First-principles data

Q: What does r2SCAN+rVV10 give for originally adsorbate-free amorphous HfO2 following an uptake of 5.0 HF per nm² (A = 1.20 nm² per surface cell) (remark: a rebuilt layer, which a real surface needn't reach; from a provisional projection; one patch of a glass that a learned potential made)?
A: The ICOHP_avg,before of retained Hf–O back bonds for surface Hf that ends up bonded to 2 added F is -5.62 eV and the mean ICOHP of the intact Hf–O back bonds after modification, for surface Hf bonded to 2 added F is -4.34 eV.

Task: estimate the r2SCAN+rVV10 result for initially bare amorphous InGaZnO4, after adsorbing 15.5 H per nm² (1.16 nm² cell) (remark: a rebuilt layer, which a real surface needn't reach; electrons probably enter the slab's conduction band, so it's sensitive to the cell and method; from a provisional projection; one patch of a glass that a learned potential made).
Answer: average ICOHP of the intact Ga–O back bonds before surface modification (lifted surface Ga bonded to 1 added H) -6.49 eV and mean post-modification ICOHP of the unbroken back bonds to oxygen for a lifted surface gallium atom bonded to 1 of the added hydrogen atoms -6.18 eV